Simulation summary

Au diffusion along the Σ9 (221)[1-10] symmetric tilt grain boundary in fcc Cu | PBEsol (remark: the same calculation in r2SCAN missed its lab check; may depend on the cell's width) | migration barrier of the Au_Cu–V_Cu complex in the [1-10] direction: 0.81 eV | Em of the Au interstitial/interstitialcy along [1-10]: 0.53 eV